Simulation summary

zinc-blende CdS in F-43m, at 2 GPa / PBE (remark: doubtful) / ε$_{s}$ 9.7 [experiment: CdS (P63mc) at ambient pressure: static permittivity 9.02 (300 K, for shear acoustic mode)]